Computed values

1. Ta4CN [C2/m]: PET-OMat-S (machine-learned potential) (remark: without LO-TO splitting) highest zone-center phonon frequency 646 cm-1
2. ordered Hf0.5Ti1.5N [Amm2]: HSEsol computed band gap 0.00 eV